rev-vdW-DF2 run on GeCl2 [Fdd2] finished: formation energy = -0.92 eV per atom
r2SCAN+U+rVV10 run on lithium nickel oxide LiNiO2 [C2] finished: ρ = 4.97 g/cm^3, formation energy ΔE_cp relative to the most competing phases = 18 meV atom⁻¹; vs experiment: LiNiO2 (layered, R-3m): density 4.8 g/cm³ (theoretical (crystallographic) density)